DFT results

crystal, case, method, remark, result
atomic H adsorbed on Rh(211) precovered with 11.2 H per nm², 1.07 nm² cell, optB88-vdW//rev-vdW-DF2, the same calculation in rev-vdW-DF2 missed its lab check on clean surfaces, formation energy (against H2(g)) -0.40 eV; change in adsorption energy from the clean surface (positive if weaker) 0.12 eV
atomic H adsorbed on Mo(110) precovered with 1.1 PhMe per nm², 1.75 nm² cell, RPBE//rev-vdW-DF2, the same calculation in rev-vdW-DF2 missed its lab check on clean surfaces, formation energy (against H2(g)) -0.58 eV